Simulation summary

According to transition-state theory on optB88-vdW//r²SCAN+rVV10 (no better than guessing on published processes), the initial uptake of (benzene)(1,3-cyclohexadiene)ruthenium with no inhibitor on native copper oxide, modeled as Cu<sub>2</sub>O(100) with 5.6 bridging OH groups per nm², versus amorphous SiO<sub>2</sub> with 4.1 OH groups per nm² (precursor partial pressure 10 Pa) (remark: r2SCAN+rVV10 missed its lab check on sticking probabilities; first steps on ideal surfaces, not a film's selectivity; one patch of a glass that a learned potential made; the limits are for a further step that takes 1 s or no time; the slab has a lower form; this approach missed its lab check on selectivity; uptake on SiO2 may be too low; uptake on oxidised Cu is rough) has a lower bound on log₁₀(r_Cu,ox/r_SiO<sub>2</sub>) for oxidized Cu at 150 °C of -11.1, a lower bound on log₁₀(r_Cu,ox/r_SiO<sub>2</sub>) for oxidized Cu at 250 °C of -9.3, a lower bound on log₁₀(r_Cu,ox/r_SiO<sub>2</sub>) for oxidized Cu at 350 °C of -7.7, a log10 of the oxidized-Cu/SiO<sub>2</sub> uptake rate ratio, upper limit, at 150 °C of -10.1, a log10 of the oxidized-Cu/SiO<sub>2</sub> uptake rate ratio, upper limit, at 250 °C of -5.3 and a log10 of the oxidized-Cu/SiO<sub>2</sub> uptake rate ratio, upper limit, at 350 °C of -2.1.